Simulation summary

formula, system, functional, remark, result
H at the Σ17 (530)[001] symmetric tilt grain boundary in bcc Mo, one solute atom per 0.87 nm², DFT-r2SCAN, not checked against measurements, "FS segregation energy with the solute in its most stable site on either fracture surface, interstitial site in bulk Mo as zero (negative = bound) -1.43 eV"
B segregant at the Ti-terminated Mo(110)/TiN(111) coincidence interface, "areal solute density 1/0.98 nm⁻², commensurate 14:13 surface cells, θ = 0.8°, ε(TiN) = 0.2%, -2.7%", DFT-r2SCAN, "not checked against measurements; an idealized interface, with no sites tried inside the TiN", "bulk-to-free-surface segregation energy of an interstitial solute, bulk Mo to TiN fracture surface (negative ⇒ segregation favoured) -1.08 eV"